hybrid DFT (HSE06) predicts that the (1 0 1) surface of Ti4IrRh (space group P4/mmm) (film 8.7 angstroms in thickness) (remark: doubtful: it includes the strain energy of another functional's geometry) has a surface energy σ of 2.62 J m-2.

hybrid DFT (HSE06) predicts that the (010) surface of Cs2Cd2OSe2 (space group C2/m) (8.7 Å film) has a calculated band-gap energy of 2.49 eV.

hybrid DFT (HSE06) predicts that a neutral Mo monovacancy in MoNiAu2 (space group P4mm) (32-atom supercell, referenced to the pure elements) (remark: doubtful: it includes the strain energy of another functional's geometry) has a defect formation enthalpy ΔHf of 1.58 eV.

HSEsol predicts that the (001) surface of Pd5AuIn6 (space group P2/m) (20.9 Å film) (remark: doubtful: it includes the strain energy of another functional's geometry) has a surface energy σ of 1.00 J m-2.

hybrid DFT (HSE06) gives the (11-20) surface of Nb4AuSiC2 (space group P-6m2) (film 4.8 angstroms in thickness) a workfunction of 3.98 eV.

DD-r2SCANH predicts that a neutral Se-on-S antisite in RbAg2PS2Se2 (space group C2) (periodic cell with 32 atoms) has a calculated largest energy gap near the Fermi level of 2.234 eV and a calculated highest occupied to lowest unoccupied eigenvalue gap of 2.234 eV.

hybrid DFT (HSE06) gives Ba2TaO4 (space group I4/mmm) (remark: doubtful: it includes the strain energy of another functional's geometry) a ΔHf of -2.84 eV atom⁻¹.

DFT-PBEsol gives the (11-20) surface of LiSrP (space group P63/mmc) (10.9 Å film) an ionization potential (IP) of 3.38 eV.

HSE12 predicts that ZnAg (space group Fd-3m) has a B0 of 88 GPa.

DFT-PBEsol predicts that Ga replacing Zn (4-fold site) in ordered inverse spinel Zn2TiO4 (on 1 of 8 sublattice sites) (remark: doubtful) has a cell spin magnetic moment of 0.132 μ_B and a maximum local spin moment of 0.045 μ_B.

DFT (r2SCAN) predicts that Zr3Ir2PdAl3 (space group P-62m) has a calculated band-gap energy of 0.00 eV.

DFT-PBEsol gives the (1 0 1) surface of BaAlSiF (space group P4/nmm) (film 11.5 angstroms in thickness) a surface energy σ of 0.67 J m-2.

DFT (LDA) gives BaMgAuSiGe (space group C2221) (remark: doubtful: it includes the strain energy of another functional's geometry) a mixing energy relative to BaMgAuSi2 and BaMgAuGe2 in the I-4m2 structure of -1.176 meV/atom.

optB88-vdW predicts that Ta replacing Nb in YNbN2 (space group P63/mmc) (on 1 of 8 sublattice sites) has a DOS within ~0.4 eV of EF of 0.029 states/eV per atom.

DFT-PBEsol predicts that a (100) surface slab of SrInAlTe4 (thickness t ≈ 12 Å (ordered-cell indices)) has an a of 6.955 angstrom, a unit cell dimension b of 8.247 angstrom, an average nearest-neighbor distance of 2.771 angstrom and a thickness d from the bottommost to the topmost atom of 11.30 angstrom.

hybrid DFT (HSE06) gives the (0 0 1) surface of K2NaNbSe4 (space group I-42m) (film 10.9 angstroms in thickness) an ionization potential (IP) of 5.81 eV.

MACE-MPA-0 (machine-learned potential) predicts that TiAlMo12 (space group P2/m) has an aggregate shear-wave velocity VS of 3.356 km s⁻¹ and a Debye temperature from elastic constants of 447.8 K.

DFT (r2SCAN) predicts that a neutral Al monovacancy (site 3 of 3) in a sheet of GaAl3N3Sb (periodic cell with 32 atoms) has a thickness d from the bottommost to the topmost atom of 10.43 angstrom, a mean radial displacement of the defect's first coordination shell (positive outward) of 0.200 angstrom and a max. displacement of host atoms of 0.609 angstrom.

WC predicts that the (1 1 0) surface of Au8Ag (space group I4/mmm) (film 6.1 angstroms in thickness) (remark: doubtful) has a DOS within ~0.2 eV of EF of 0.334 states/eV per atom.

WC gives the (1 1 0) surface of WNi2 (space group Immm) (film 8.5 angstroms in thickness) a DOS within ~0.2 eV of EF of 0.649 states/eV per atom.

DFT-PBEsol gives the (11-20) surface of RbMgCrF6 (space group P312) (film 5.2 angstroms in thickness) an ionization potential (IP) of 5.82 eV.

r2SCAN+rVV10 predicts that a two-dimensional crystal of PbMn2I6 (space group C2/m) (1-layer slab) has an ionization potential (IP) of 6.11 eV.

DFT-PBEsol gives Ti substituting for V in Ba3V2O8 (space group R-3m) (1 in 4) a cell spin magnetic moment of 1 μ_B and a maximum local spin moment of 0.263 μ_B.

DFT (r2SCAN) predicts that the (1 0 0) surface of CoNiCu (space group P4/nmm) (film 6.2 angstroms in thickness) has a calculated band-gap energy of 0.00 eV.

SevenNet-l3i5 (machine-learned potential) predicts that the (10-11) surface of ecandrewsite (ZnTiO3) (film 16.7 angstroms in thickness) has a surface energy σ of 0.91 J m-2.

r2SCAN+rVV10 predicts that a neutral Fe-on-Al antisite (8-fold site) in Fe2AlSi (space group Pm-3m) (periodic cell with 32 atoms) has a DOS within ~0.4 eV of EF of 0.680 states/eV per atom, a spin polarization near EF of -26.00 %, a cell spin magnetic moment of 5.757 μ_B and a maximum local spin moment of 2.639 μ_B.

DFT (r2SCAN) gives In5PAs4 (space group I4/mmm) a DOS within ~0.2 eV of EF of 0.505 states/eV per atom.

DFT-PBEsol predicts that GdOs2 (space group P63/mmc) has a DOS within ~0.4 eV of EF of 0.962 states/eV per atom, a spin polarization near EF of 0.91 % and a maximum local spin moment of 7.005 μ_B.

DFT (r2SCAN) gives the (11-20) surface of LaAuSn (space group P63mc) (4.8 Å film) an ionization potential (IP) of 3.65 eV.

optB88-vdW gives Y3Ir2In4 (space group P-6) a DOS within ~0.4 eV of EF of 0.581 states/eV per atom.

DFT-PBEsol gives In substituting for Si in LaPdZn2Si (space group Imm2) (20% In) a DOS within ~0.4 eV of EF of 0.526 states/eV per atom.

MS1 gives Cl replacing Te in CoTe (space group P4/nmm) (on 1 of 16 sublattice sites) a DOS within ~0.4 eV of EF of 0.756 states/eV per atom.